Simulation summary

r2SCAN meta-GGA predicts that the (100) surface of YAG (Y3Al5O12) (space group Ia-3d) (ending in half a plane of YAl over 2 O, from the bulk band edges) has an ionization potential (IP) of 6.89 eV.
r2SCAN meta-GGA predicts that Bi2Se3O9(100) (space group P21/c) (O termination above Se) has a displacement of surface oxygen atoms away from the middle of the slab of -0.07 Å.